Simulation summary

Crystal & Symmetry & Functional & Result \\
\hline
MgZnO2 & P3m1 & PBEsol & elastic stiffness c44 43.06 GPa; polycrystalline Poisson's ratio ν (Hill average) 0.352; v$_L$ (polycrystal) 6.634 km s⁻¹; transverse sound velocity v$_t$ of the polycrystalline aggregate 3.167 km s⁻¹; elastic-constant Debye temperature T$_D$ 465.5 K \\
CoMo$_2$ & I4/mcm & PET-OMat-S (machine-learned potential) & elastic stiffness c44 106.3 GPa \\
Ag$_3$AsCa$_3$P$_2$ & P$\bar{6}$2m & PET-MAD-S 1.6 (machine-learned potential) & elastic stiffness c44 44.36 GPa; maximum phonon frequency at Γ (simulation cell) 259.3 cm⁻¹; ΔH$_{mix}$ relative to CaAgP (P$\bar{6}$2m) and CaAgAs (P$\bar{6}$2m) -1.142 meV per atom; polycrystalline Poisson's ratio ν (Hill average) 0.248; v$_L$ (polycrystal) 4.867 km s⁻¹; transverse sound velocity v$_t$ of the polycrystalline aggregate 2.818 km s⁻¹ \\
ordered In$_{0.6}$Ga$_{0.4}$P & I$\bar{4}$m2 & GFN1-xTB (tight binding) & elastic stiffness c44 39.64 GPa \\
CrFeSb2 & P-3m1 & PET-OMat-S (machine-learned potential) & elastic stiffness c44 88.39 GPa; polycrystalline Poisson's ratio ν (Hill average) 0.212; v$_L$ (polycrystal) 4.520 km s⁻¹; transverse sound velocity v$_t$ of the polycrystalline aggregate 2.733 km s⁻¹; elastic-constant Debye temperature T$_D$ 338.0 K \\
BiSbSe$_3$ & R3m & LDA & elastic stiffness c44 35.66 GPa; maximum phonon frequency at Γ (simulation cell) 195.9 cm⁻¹; polycrystalline Poisson's ratio ν (Hill average) 0.244 \\
InN$_3$ScY & I4mm & PET-MAD-S 1.6+D3(BJ) (machine-learned potential) & elastic stiffness c44 123.4 GPa \\
C$_2$InV & R3m & PET-OMat-S (machine-learned potential) & elastic stiffness c44 28.56 GPa \\
Ge$_3$La$_3$Sc & P$\bar{6}$m2 & r2SCAN & elastic stiffness c44 40.45 GPa; polycrystalline Poisson's ratio ν (Hill average) 0.287; v$_L$ (polycrystal) 4.186 km s⁻¹; transverse sound velocity v$_t$ of the polycrystalline aggregate 2.287 km s⁻¹; elastic-constant Debye temperature T$_D$ 247.3 K \\
α-cristobalite GeO2 & P41212 & PBEsol & elastic stiffness c44 43.15 GPa \\
CoCrFeO$_6$Sc & R3 & PET-OMat-S (machine-learned potential) & elastic stiffness c44 106.8 GPa; maximum phonon frequency at Γ (simulation cell) 641.4 cm⁻¹; ΔH$_{mix}$ relative to Cr$_2$FeCoO$_6$ (R3) and Sc$_2$FeCoO$_6$ (R3) -2.484 meV per atom \\
Al$_3$CuNi & P$\bar{3}$m1 & SevenNet-l3i5 (machine-learned potential) & elastic stiffness c44 41.73 GPa; polycrystalline Poisson's ratio ν (Hill average) 0.343; v$_L$ (polycrystal) 6.370 km s⁻¹; transverse sound velocity v$_t$ of the polycrystalline aggregate 3.112 km s⁻¹; elastic-constant Debye temperature T$_D$ 428.9 K \\
CTaTi & R3m & PET-OMat-S (machine-learned potential) & elastic stiffness c44 24.19 GPa; polycrystalline Poisson's ratio ν (Hill average) 0.371 \\
Cs3TaO8 & I-42m & r2SCAN & elastic stiffness c44 8.69 GPa; polycrystalline Poisson's ratio ν (Hill average) 0.324; v$_L$ (polycrystal) 3.028 km s⁻¹; transverse sound velocity v$_t$ of the polycrystalline aggregate 1.544 km s⁻¹; elastic-constant Debye temperature T$_D$ 192.7 K \\
TaSiC2 & P3m1 & SevenNet-0 (machine-learned potential) & elastic stiffness c44 57.95 GPa; polycrystalline Poisson's ratio ν (Hill average) 0.346 \\
Co$_3$Fe$_2$Ga & P4/mmm & PET-OMat-S (machine-learned potential) & elastic stiffness c44 118.4 GPa \\